Calculated properties

Compound; Symmetry; Case; Functional; Work function [eV]
tetragonal Si3CGe2; I-4m2; (100) surface, 7.3 Å thick layer; PBE; 4.6